Calculated properties

Task: estimate the DFT (r2SCAN) result for Li4MoFe8 (I4/m).
Answer: magnetic moment per atom 1.56 μB/atom